Calculated properties

bare β-Si3N4(0001), surface N atom (bonded to 2 Si, and to Si of the adsorbate; 0.2 Å below the adsorbate-free surface's top heavy atom; N-Si 1.73 to 1.74 Å, N-adsorbate Si 1.76 Å) beside reacted Si2H6 (split into SiH2 (on N and Si), H (on Si) and SiH3 (on N and Si)), coverage 0.67 per nm² by r2SCAN on r2SCAN+rVV10 geometries (remark: the surface is metastable, as it has a lower form; other products may be lower) => Bader atomic charge q(N) in the electronic ground state -2.30 e, QTAIM charge of N in the presence of the core hole, including the hole's charge -1.72 e
hydroxylated m-HfO₂(-111) with terminal and bridging OH coverages of 2.3 and 2.3 nm⁻², N atom (in C4H12NSi; bonded to 2 C and Si, and to Hf of the surface) of the adsorbed product of the step O-H* + SiH2(NEt2)2 → O-SiH2(NEt2)* + HNEt2, coverage 0.76 per nm² by r2SCAN on r2SCAN+rVV10 geometries (remark: the product may have lower forms) => Bader atomic charge q(N) in the electronic ground state -1.48 e, QTAIM charge of N in the presence of the core hole, including the hole's charge -1.31 e, gain in QTAIM electron population of the adsorbate due to the core hole (exaggerates the charge transfer) 0.19
hexagonal BN, Mg-Mg pair (Mg_B–Mg_B), at the measured lattice, charge -2 by r²SCAN => q_Bader(N) for one atom 1.2 Å from the defect center -2.23 e, q_Bader(B) for one atom 2.0 Å from the defect center 2.20 e, q_Bader(N) for one atom 2.2 Å from the defect center -2.23 e, q_Bader(N) for one atom 2.3 Å from the defect center -2.21 e, q_Bader(B) for one atom 2.5 Å from the defect center 2.25 e, q_Bader(N) for one atom 2.7 Å from the defect center -2.22 e
hydroxyl-covered monoclinic ZrO₂(-111) with a bridging OH density of 4.5 × 10¹⁴ cm⁻², N atom (bonded to H, N and C; donating an H bond to O) of intact adsorbed benzotriazole, coverage 0.75 per nm² by r2SCAN on r2SCAN+rVV10 geometries (remark: at best metastable, as a reacted form is lower; a bond of the surface opens) => Bader atomic charge q(N) in the electronic ground state -0.85 e, QTAIM charge of N in the presence of the core hole, including the hole's charge -0.91 e, gain in QTAIM electron population of the adsorbate due to the core hole (exaggerates the charge transfer) 0.15
cuprite Cu₂O, Cl-N pair (Cl_O–N_O), charge 0, atom: N with 5 Cu at 1.82 to 1.89 Å, part of the defect by r²SCAN => ground-state q_Bader(N) -1.20 e
fully NH-covered TiN(111), with NH on the N sites that continue the bulk lattice, surface N atom (bonded to H, and to C of the adsorbate; accepting 2 H bonds from N; 2.0 Å above the adsorbate-free surface's top heavy atom) beside reacted CO2 (turned into CHNO2 (with NH from the slab, on Ti)), coverage 1.08 per nm² by r2SCAN on r2SCAN+rVV10 geometries (remark: an idealized termination; other products may be lower) => Bader atomic charge q(N) in the electronic ground state -1.36 e
(NH₂ + H)/AlN(10-10) (one Al-NH₂ bond per top Al, one N-H bond per top N), surface N atom (bonded to 2 H and Al, and to Si of the adsorbate; donating an H bond to N; 0.2 Å above the adsorbate-free surface's top heavy atom; one of 2 alike) beside intact adsorbed SiH2Cl2, coverage 1.08 per nm² by r2SCAN on r2SCAN+rVV10 geometries (remark: partly dissociated, with a bond stretched by over 18%) => Bader atomic charge q(N) in the electronic ground state -1.68 e, QTAIM charge of N in the presence of the core hole, including the hole's charge -1.47 e, range (max − min) of N 1s shifts over like atoms in the initial-state approximation 0.05 eV